r2SCAN+D4 predicts that C4H4BBr (P21212) has a density of 1.70 g/cm³ and an energy above competing phases of 311 meV/atom.
r2SCAN+U predicts that CaCrTiP3O12 (No. 161) has a density of 3.09 g/cm³ and an energy above competing phases of -5 meV/atom.
r2SCAN+U predicts that MoLu2O6 (No. 150) has a density of 7.83 g/cm³ and an energy above competing phases of 38 meV/atom.
r2SCAN predicts that PdLaAs (No. 194) has a density of 7.90 g/cm³, an energy above competing phases of -51 meV/atom, a cohesive energy of 5.03 eV/atom and a states at Fermi level of 0.12 per eV per atom.
r2SCAN predicts that rhombohedral potassium niobium oxide has a density of 4.59 g/cm³, an energy above competing phases of -65 meV/atom and a cohesive energy of 5.94 eV/atom. When KNbO3 (orthorhombic, Amm2) is measured, the density is 4.621 g/cm³ (single crystal).
r2SCAN predicts that GaCr3 (No. 225) has a density of 6.91 g/cm³, a cohesive energy of 3.38 eV/atom and a states at Fermi level of 0.16 per eV per atom.
r2SCAN predicts that Ba3BN3 (No. 176) has a density of 5.10 g/cm³, an energy above competing phases of 147 meV/atom and a cohesive energy of 4.67 eV/atom.
r2SCAN gives NiPbNa2O4 (No. 15) a density of 6.64 g/cm³, an energy above competing phases of 53 meV/atom and a cohesive energy of 3.99 eV/atom.
r2SCAN predicts that Nb2Ge (No. 62) has a density of 8.36 g/cm³, a cohesive energy of 6.09 eV/atom and a states at Fermi level of 0.367 per eV per atom.
r2SCAN+rVV10 gives Pb4Bi3 (I-43d) a density of 10.73 g/cm³, an energy above competing phases of 14 meV/atom, a cohesive energy of 2.85 eV/atom and a states at Fermi level of 0.55 per eV per atom.
r2SCAN gives PtNi2Fe (No. 123) a density of 12.47 g/cm³, an energy above competing phases of -21 meV/atom, a cohesive energy of 5.16 eV/atom and a states at Fermi level of 0.55 per eV per atom.
r2SCAN gives InZn16Y2 (No. 160) a density of 7.34 g/cm³, an energy above competing phases of 8 meV/atom, a cohesive energy of 2.06 eV/atom and a states at Fermi level of 0.18 per eV per atom.